DFT results

At the ωB97M-V/SMD//B3LYP-D4 with no outer waters level, aqueous [ReOF5(H2O)] (pentagonal bipyramidal, singlet) shows a lowest Re–F Wiberg bond index of 0.54, a highest rhenium–fluorine Wiberg bond order of 0.67, a Re–oxo Wiberg bond index of 1.91 and a Re–OH2 Wiberg bond index of 0.40.